CCSD(T)//ωB97X-D3(BJ) run on vapor-phase ligand metathesis of RhCl(CO)2 with SiH2Cl2 giving RhH(CO)2 and SiHCl3 (remark: not checked against measurements; its basis overbinds saddles with such heavy atoms, so the barrier is probably too low) finished: TS enthalpy at 298 K relative to separated reactants (singlet pathway, step 2 of 2) = -50.1 kJ/mol
PW6B95-D3(BJ)//ωB97X-D3(BJ) run on the gas-phase ligand exchange Al(C2H5)3 + AlH3 → AlH(C2H5)2 + AlH2(C2H5) (remark: not checked against measurements) finished: TS enthalpy at 298 K relative to separated reactants (singlet pathway, step 2 of 2) = -73.5 kJ/mol
r2SCAN-D4//ωB97X-D3(BJ) run on the gas-phase ligand exchange Mo(N(CH3)2)4 + BH3 → MoH(N(CH3)2)3 + BH2N(CH3)2 (remark: not checked against measurements) finished: enthalpy of the activated complex at 298 K relative to the separated-reactant asymptote (triplet route, elementary step 2 of 2) = -113.9 kJ/mol
PBE0-D3(BJ)//ωB97X-D3(BJ) run on the gas-phase oxygen transfer WO3 + CO → WO2 + CO2 (remark: the same calculation in ωB97M-V missed its lab check on activation energies; DFT didn't confirm the whole path) finished: TS enthalpy at 298 K relative to separated reactants (singlet pathway, step 1 of 2) = -87.0 kJ/mol
PW6B95-D3(BJ)//ωB97X-D3(BJ) run on gas-phase ligand exchange Mo(CH2CHCH2)Cp(CO)2 + BH3 → MoHCp(CO)2 + BH2CH2CHCH2 (remark: not checked against measurements) finished: TS enthalpy at 298 K relative to separated reactants (singlet pathway, step 1 of 2) = 35.5 kJ/mol
CCSD(T)//ωB97X-D3(BJ) run on Pt(CH3)2(CO)2 + SiH4 → Pt(SiH3)(CH3)(CO)2 + CH4 (silylation, gas phase) (remark: not checked against measurements; its basis overbinds saddles with such heavy atoms, so the barrier is probably too low) finished: TS enthalpy at 298 K relative to separated reactants (singlet pathway, step 1 of 2) = 87.8 kJ/mol
ωB97M-V//ωB97X-D3(BJ) run on vapor-phase ligand metathesis of MoO2F2 with AlH3 giving MoH(O)2F and AlH2F (remark: not checked against measurements) finished: TS enthalpy at 298 K relative to separated reactants (singlet pathway, step 2 of 2) = -101.4 kJ/mol
ωB97M-V//ωB97X-D3(BJ) run on gas-phase reaction SiCl3(CH2CH2CH3) + Si(NH2)4 → Si(NH2)3(NHSiCl2(CH2CH2CH3)) + HCl, second reactant: a molecular model of an amino group; surface modeled: silicon nitride (remark: not checked against measurements) finished: TS enthalpy at 298 K relative to separated reactants (singlet pathway, step 1 of 2) = 22.9 kJ/mol
CCSD(T)//ωB97X-D3(BJ) run on PtCl2(CO)2 + SiH2Cl2 → Pt(SiHCl2)Cl(CO)2 + HCl (silylation, gas phase) (remark: not checked against measurements; a lower saddle may exist; its basis overbinds saddles with such heavy atoms, so the barrier is probably too low) finished: TS enthalpy at 298 K relative to separated reactants (singlet pathway, step 1 of 2) = 116.4 kJ/mol
ωB97M-V//ωB97X-D3(BJ) run on vapor-phase ligand metathesis of Rh(CH2CHCH2)(CO)2 with BH3 giving RhH(CO)2 and BH2CH2CHCH2 (remark: not checked against measurements) finished: TS enthalpy at 298 K relative to separated reactants (singlet pathway, step 2 of 2) = -26.2 kJ/mol
ωB97M-V//ωB97X-D3(BJ) run on vapor-phase ligand metathesis of TiI4 with TiCl4 giving TiClI3 and TiCl3I (remark: not checked against measurements) finished: TS enthalpy at 298 K relative to separated reactants (singlet pathway, step 1 of 2) = 17.0 kJ/mol
PBE0-D3(BJ)//ωB97X-D3(BJ) run on vapor-phase oxidative addition (OA) step RhCl3 + H2 → RhH2Cl3 (remark: the same calculation in ωB97M-V missed its lab check on activation energies; a ground state's spin is unsure; one step's saddle wasn't found in DFT; a far lower saddle may exist) finished: TS enthalpy at 298 K relative to separated reactants (singlet pathway, step 2 of 2) = -0.4 kJ/mol
ωB97M-V//ωB97X-D3(BJ) run on gas-phase oxidative addition Ru(chd)(CO)2 + HCl → RuH(chd)Cl(CO)2, chd: 1,3-cyclohexadiene (remark: this method missed its lab check on activation energies; part of the path wasn't followed, so the barrier may be higher; a lower saddle may exist) finished: TS enthalpy at 298 K relative to separated reactants (singlet pathway, step 1 of 2) = -28.6 kJ/mol
ωB97M-V//ωB97X-D3(BJ) run on vapor-phase exchange reaction of IrF6 with SiH3N(CH3)2 yielding Ir(N(CH3)2)F5 and SiH3F (remark: not checked against measurements; part of the path wasn't followed, so the barrier may be higher; strong spin-orbit coupling is left out) finished: transition-state enthalpy at 298 K (relative to the separated reactants, doublet path) = -27.3 kJ/mol
CCSD(T)//ωB97X-D3(BJ) run on the gas-phase oxidative addition Co(CH2CHCH2)(CO)2 + H2 → CoH2(CH2CHCH2)(CO)2 (remark: the same calculation in ωB97M-V missed its lab check on activation energies; a large T1 diagnostic; its basis overbinds saddles with such heavy atoms, so the barrier is probably too low) finished: TS enthalpy at 298 K relative to separated reactants (singlet pathway, step 1 of 2) = 0.3 kJ/mol
r2SCAN-D4//ωB97X-D3(BJ) run on gas-phase reaction SiCl3(CH2CH2CH3) + Si(NH2)(OSiH3)3 → SiCl2(NH2)(CH2CH2CH3) + SiCl(OSiH3)3, second reactant: a molecular model of an amino group on oxide; surface modeled: silicon oxynitride (remark: not checked against measurements) finished: TS enthalpy at 298 K relative to separated reactants (singlet pathway, step 1 of 2) = 49.2 kJ/mol
PBE0-D3(BJ)//ωB97X-D3(BJ) run on vapor-phase oxidative addition (OA) step RhCl(PF3)2 + H2 → RhH2Cl(PF3)2 (remark: the same calculation in ωB97M-V missed its lab check on activation energies) finished: TS enthalpy at 298 K relative to separated reactants (singlet pathway, step 2 of 2) = -41.3 kJ/mol
PBE0-D3(BJ)//ωB97X-D3(BJ) run on vapor-phase oxidative addition (OA) step Pt(CH3)2(CO) + H2 → PtH2(CH3)2(CO) (remark: the same calculation in ωB97M-V missed its lab check on activation energies; strong spin-orbit coupling is left out) finished: enthalpy of the activated complex at 298 K relative to the separated-reactant asymptote (triplet route, elementary step 2 of 2) = 180.6 kJ/mol
r2SCAN-D4//ωB97X-D3(BJ) run on gas-phase silylation Ru(EtCp)2 + SiH4 → Ru(EtCp)(SiH3) + EtCpH, EtCpH: 1-ethylcyclopentadiene (remark: not checked against measurements) finished: TS enthalpy at 298 K relative to separated reactants (singlet pathway, step 1 of 2) = 135.4 kJ/mol
r2SCAN-D4//ωB97X-D3(BJ) run on the gas-phase silylation IrCl3 + SiH4 → Ir(SiH3)Cl2 + HCl (remark: not checked against measurements; strong spin-orbit coupling is left out) finished: enthalpy of the activated complex at 298 K relative to the separated-reactant asymptote (triplet route, elementary step 2 of 2) = -63.2 kJ/mol
CCSD(T)//ωB97X-D3(BJ) run on gas-phase reaction WCl5 + N2H4 → W(NH2NH)Cl4 + HCl (remark: the same calculation in ωB97M-V missed its lab check on activation energies; a lower saddle may exist; a far lower saddle may exist; strong spin-orbit coupling is left out; its basis overbinds saddles with such heavy atoms, so the barrier is probably too low) finished: transition-state enthalpy at 298 K (relative to the separated reactants, doublet path, step 2 of 2) = -52.7 kJ/mol
PW6B95-D3(BJ)//ωB97X-D3(BJ) run on gas-phase ligand exchange Ir(acac)(CO)2 + Si2H6 → IrH(CO)2 + CH3C(O)CHC(CH3)OSiH2SiH3, acac: acetylacetonate (remark: not checked against measurements) finished: TS enthalpy at 298 K relative to separated reactants (singlet pathway, step 1 of 2) = 70.0 kJ/mol
r2SCAN-D4//ωB97X-D3(BJ) run on gas-phase oxidative addition Rh(C2H4)Cp + H2 → RhH2(C2H4)Cp (remark: the same calculation in ωB97M-V missed its lab check on activation energies) finished: TS enthalpy at 298 K relative to separated reactants (singlet pathway, step 2 of 2) = -70.7 kJ/mol
PW6B95-D3(BJ)//ωB97X-D3(BJ) run on the gas-phase ligand exchange IrF6 + Al(C2H5)3 → Ir(C2H5)F5 + Al(C2H5)2F (remark: not checked against measurements; strong spin-orbit coupling is left out) finished: transition-state enthalpy at 298 K (relative to the separated reactants, quartet path, step 1 of 2) = -254.1 kJ/mol
ωB97M-V//ωB97X-D3(BJ) run on gas-phase protolysis Ru(EtCp)(dmpd) + HCl → Ru(EtCp)Cl + Hdmpd, Hdmpd: 2,4-dimethyl-1,3-pentadiene, dmpd: 2,4-dimethylpentadienyl (remark: this method missed its lab check on activation energies) finished: TS enthalpy at 298 K relative to separated reactants (singlet pathway, step 2 of 2) = 46.7 kJ/mol
PW6B95-D3(BJ)//ωB97X-D3(BJ) run on vapor-phase oxidative addition (OA) step RhH(CO)3 + H2 → RhH3(CO)3 (remark: the same calculation in ωB97M-V missed its lab check on activation energies; a lower saddle may exist) finished: TS enthalpy at 298 K relative to separated reactants (singlet pathway, step 2 of 2) = 20.7 kJ/mol
PW6B95-D3(BJ)//ωB97X-D3(BJ) run on vapor-phase ligand metathesis of MoO2Br2 with BCl3 giving MoO2BrCl and BBrCl2 (remark: not checked against measurements) finished: TS enthalpy at 298 K relative to separated reactants (singlet pathway, step 2 of 2) = 48.8 kJ/mol
r2SCAN-D4//ωB97X-D3(BJ) run on gas-phase oxygen atom transfer (OAT) reaction of MoOF4 with CO forming MoF4 and CO2 (remark: the same calculation in ωB97M-V missed its lab check on activation energies; spin-contaminated; part of the path wasn't followed, so the barrier may be higher) finished: activation enthalpy ΔH‡ at 298 K relative to separated reactants (singlet pathway) = 152.9 kJ/mol
PBE0-D3(BJ)//ωB97X-D3(BJ) run on gas-phase ligand exchange MoH2Cp2 + AlH3 → MoH3Cp + AlH2Cp (remark: not checked against measurements) finished: TS enthalpy at 298 K relative to separated reactants (singlet pathway, step 1 of 2) = 68.7 kJ/mol
r2SCAN-D4//ωB97X-D3(BJ) run on vapor-phase ligand metathesis of Rh(CH2CHCH2)3 with Al(CH3)2Cl giving Rh(CH2CHCH2)2Cl and Al(CH2CHCH2)(CH3)2 (remark: not checked against measurements) finished: TS enthalpy at 298 K relative to separated reactants (singlet pathway, step 1 of 2) = 10.3 kJ/mol
PBE0-D3(BJ)//ωB97X-D3(BJ) run on vapor-phase ligand metathesis of HfCl4 with Zn(C2H5)2 giving Hf(C2H5)Cl3 and Zn(C2H5)Cl (remark: not checked against measurements; the saddle lies below the separated products; part of the path wasn't followed, so the barrier may be higher) finished: activation enthalpy ΔH‡ at 298 K relative to separated reactants (singlet pathway) = -24.1 kJ/mol
ωB97M-V//ωB97X-D3(BJ) run on the gas-phase ligand exchange Ru(dmpd)2 + Al(CH3)3 → Ru(dmpd)(CH3) + Al(dmpd)(CH3)2, dmpd: 2,4-dimethylpentadienyl (remark: not checked against measurements) finished: TS enthalpy at 298 K relative to separated reactants (singlet pathway, step 1 of 2) = 52.9 kJ/mol